Calculated properties

| Compound | Symmetry | Case | Method | Result |
|---|---|---|---|---|
| Mo4Co2CuNi | Pmm2 | 1 + 1 superlattice | AM05 | DOS within ~0.4 eV of EF 0.852 states/eV per atom |
| BaCaZrPbO6 | C2/m | periodic 2/2 multilayer | DFT (PBEsol) | calculated energy band gap 2.2 eV |